LDA against the same mixture relaxed again gives ordered Ta$_{0.5}$Nb$_{0.5}$Os$_4$ (C2) (compare: mixture) an energy in LDA above the mixture of its competing phases of 3 meV per atom.